compound & symmetry & system & method & remark & result \\
\hline
WTi$_2$O$_6$(10$\bar{1}$0) & P$\bar{3}$1m & film thickness 17.2 Å & hybrid DFT (HSE06) & - & total magnetic moment per atom 0.22 μB/atom \\
Ca2MnSe3 & Cmcm & Ga substituting for Mn, 1 in 6 & hybrid DFT (HSE06) & - & calculated widest DOS gap near the Fermi level E$_F$ 1.177 eV; calculated HOMO-LUMO energy gap ΔE$_{HL}$ 0.795 eV; total spin moment per cell 24 μB; largest on-site spin moment 4.390 μB \\
LaCrSe$_3$ & Pnma & - & DFT-PBEsol & - & largest on-site spin moment 2.869 μB \\
InGa$_2$P$_3$ & Pmn2$_1$ & In$_{Ga}^{×}$ (site 2 of 2), supercell of 24 atoms & PBEsol+D3(BJ) & - & calculated widest DOS gap near the Fermi level E$_F$ 1.066 eV; calculated HOMO-LUMO energy gap ΔE$_{HL}$ 1.066 eV \\
CaMgSn2P4O16 & C2/m & - & PBEsol+D3(BJ) & doubtful & directional harmonic mean hole mass ⟨1/m$_h$*⟩⁻¹ 2.118 m_e \\
Cd$_2$SSe(11$\bar{2}$0) & P3m1 & film thickness 4.2 Å & DFT (r2SCAN) & - & specific surface energy 0.32 J/m² \\
V$_5$W$_3$Pd$_4$ & I4mm & - & PET-OMat-S (machine-learned potential) & - & heat of formation -0.04 eV atom⁻¹ \\
ZrTi$_3$Se$_8$ & - & Sn$_{Ti}$ in a sheet, 1 in every 9 substituted & HSE12 & - & calculated widest DOS gap near the Fermi level E$_F$ 0.634 eV; calculated HOMO-LUMO energy gap ΔE$_{HL}$ 0.634 eV \\
Y5Rh2Au & Fmmm & neutral Rh vacancy, 32-atom cell & r2SCAN+SOC & - & DOS near E$_F$ (about ±0.4 eV) 0.882 states/eV per atom \\
Hg2GeTe4 & C2 & - & DFT (r2SCAN) & - & V/N 33.6 A^3/atom \\
Mg2Pd5Al & Pbam & Pb substituting for Mg, 1 in 8 & hybrid DFT (HSE06) & - & ΔE$_{sub}$ 1.39 eV \\
CaTlI$_3$ & P2$_1$/m & sheet, 2-layer-thick film & hybrid DFT (HSE06) & - & calculated lowest direct band-gap energy E$_{dir}$ 4.027 eV; directional harmonic mean hole mass ⟨1/m$_h$*⟩⁻¹ 1.312 m_e \\